DFT results

Calculations on a C_i center in Si (charge-neutral) with r²SCAN (remark: rough, as its electronic state depends on the k-points; rough, as an atom is too loosely held to be harmonic) yield an on-site IFC of C (softest axis) of 1.4 eV/Å², a C self-force constant in the principal direction of intermediate stiffness of 29.6 eV/Å² and an on-site force constant of C along the stiffest direction of 33.2 eV/Å².
With r²SCAN, we obtain for C on O's site in α-Ga2O3 [R-3c] (charge +4, C relaxed off the site, like an interstitial beside a vacancy) an on-site IFC of C (softest axis) of 7.8 eV/Å², a C self-force constant in the principal direction of intermediate stiffness of 38.0 eV/Å² and an on-site force constant of C along the stiffest direction of 42.0 eV/Å².
With GGA-PBEsol, we obtain for 4H-SiC [P63mc] (4H polytype, hexagonal (h) C site) an on-site IFC of C (softest axis) of 23.9 eV/Å², a C self-force constant in the principal direction of intermediate stiffness of 24.5 eV/Å² and an on-site force constant of C along the stiffest direction of 24.5 eV/Å².
With HSE, we obtain for C on Al's site in wurtzite AlN [P63mc] (neutral, 1 unpaired electron, C relaxed off the site) an on-site IFC of C (softest axis) of 3.8 eV/Å², a C self-force constant in the principal direction of intermediate stiffness of 34.0 eV/Å² and an on-site force constant of C along the stiffest direction of 35.3 eV/Å².
With HSE, we obtain for C on P's site in zinc-blende BP [F-43m] (charge -1) (remark: from a small supercell, whose images affect the defect strongly) an on-site IFC of C (isotropic) of 22.1 eV/Å².
With r²SCAN, we obtain for C on Al's site in zinc-blende AlAs [F-43m] (neutral, 1 unpaired electron) an on-site IFC of C (isotropic) of 8.0 eV/Å².
Calculations on a C_Be center in α-BeO (relaxed off-site C, interstitial–vacancy-like configuration, defect charge -4) with r²SCAN yield an on-site IFC of C (softest axis) of 19.2 eV/Å², a C self-force constant in the principal direction of intermediate stiffness of 33.2 eV/Å² and an on-site force constant of C along the stiffest direction of 46.8 eV/Å².
Calculations on a C_Si center in zinc-blende GeSi [F-43m, No. 216] (ordered model, charge q = 0) with r²SCAN yield an on-site IFC of C (isotropic) of 12.4 eV/Å².
Calculations on C on As's site in zinc-blende GaAs [F-43m] (charge -1) with GGA-PBEsol yield an on-site IFC of C (isotropic) of 14.0 eV/Å².
Calculations on C [Fd-3m, No. 227] with r²SCAN yield an on-site IFC of C (isotropic) of 46.2 eV/Å².
Calculations on a C_In center in bixbyite In2O3 (C2 In site, q = +1, C relaxed off-center into a geometry like C_i + V_In) with HSE (remark: rough, as an atom is too loosely held to be harmonic) yield an on-site IFC of C (softest axis) of 25.8 eV/Å², a C self-force constant in the principal direction of intermediate stiffness of 61.9 eV/Å² and an on-site force constant of C along the stiffest direction of 74.2 eV/Å².